DFT results

Q: What does DFT-r2SCAN give for monoclinic TcP₃ in P2₁/m?
A: The first-step O₂ uptake by mass is 79.6 %.

Q: What does r2SCAN+rVV10 give for orthorhombic Cs₂Hg₃Te₄ in Pnma?
A: The first-step O₂ uptake by mass is 1.7 %.